Nb in place of one Ni atom 4.3 Å below the Al-terminated NiAl(100) surface by rev-vdW-DF2 (remark: this method missed its lab check on pure metals; the clean slab may be magnetic) -> substitution energy (Nb taken from solid Nb, Ni returned to ferromagnetic solid Ni) 2.54 eV
single Zn-for-Ti substitution 4.2 Å deep in the Si-terminated C49-TiSi2(021) slab, a < c < b setting by RPBE on rescaled rev-vdW-DF2 geometries (remark: the same calculation in rev-vdW-DF2 missed its lab check on pure metals; the real surface would probably be partly covered by its own adatoms) -> substitution energy (Zn taken from solid Zn, Ti returned to solid Ti) 3.88 eV
As-doped ferromagnetic Ni(100) (one Ni site substituted, 3.4 Å below the surface) by RPBE on rescaled rev-vdW-DF2 geometries (remark: the same calculation in rev-vdW-DF2 missed its lab check on pure metals) -> substitution energy (As taken from gaseous AsH3 minus 3/2 H2, Ni returned to ferromagnetic solid Ni) -0.78 eV, segregation energy (from the like site 5.2 Å deep, negative if this site is favored) 0.02 eV
one arsenic atom incorporated on the titanium sublattice of Ti5Si3 at 0.2 Å below the Si/Ti-terminated (0001) face by BEEF-vdW on rescaled rev-vdW-DF2 geometries (remark: the same calculation in rev-vdW-DF2 missed its lab check on pure metals; a whole plane shifted sideways, so it may depend on the slab's size) -> substitution energy (As taken from gaseous AsH3 minus 3/2 H2, Ti returned to solid Ti) -0.60 eV, segregation energy (from the like site 5.1 Å deep, negative if this site is favored) -1.87 eV
one Mg atom replacing one Si atom 5.3 Å under the Si-terminated (021) face of ZrSi2, c < a < b setting by rev-vdW-DF2 (remark: this method missed its lab check on pure metals) -> substitution energy (Mg taken from solid Mg, Si returned to solid Si) 1.22 eV
one substitutional palladium atom on the molybdenum sublattice 2.3 Å beneath the Mo/Si-terminated (110) facet of tetragonal-phase MoSi2 by rev-vdW-DF2 (remark: this method missed its lab check on pure metals) -> substitution energy (Pd taken from solid Pd, Mo returned to solid Mo) 1.60 eV, segregation energy (from the like site 4.6 Å deep, negative if this site is favored) -0.39 eV
substitutional Nb at a site 1.4 Å below the Mo(100) surface by BEEF-vdW on rescaled rev-vdW-DF2 geometries (remark: the same calculation in rev-vdW-DF2 missed its lab check on pure metals) -> substitution energy (Nb taken from solid Nb, Mo returned to solid Mo) -0.22 eV, segregation energy (from the like site 4.6 Å deep, negative if this site is favored) -0.01 eV
substitutional Nb at a site 3.6 Å below the Cu(100) surface by RPBE on rescaled rev-vdW-DF2 geometries (remark: the same calculation in rev-vdW-DF2 missed its lab check on pure metals) -> substitution energy (Nb taken from solid Nb, Cu returned to solid Cu) 1.17 eV, segregation energy (from the like site 5.4 Å deep, negative if this site is favored) 0.10 eV